Computed values

bare monoclinic-phase HfO$_{2}$ ($\bar{1}$11) substrate, Cl atom (bonded to 2 Hf of the surface) of reacted SiMeCl3 (split into CH3Cl2Si (on Hf and O) and Cl (on Hf)), coverage 0.76 × 10¹⁴ cm⁻²
functional: r2SCAN+rVV10
remark: other products may be lower
minimum Cl–Hf bond distance to the substrate: 2.61 Å
Cl-Hf bond length to surface (max): 2.92 Å
height above the topmost non-hydrogen atom of the adsorbate-free surface: 0.9 Å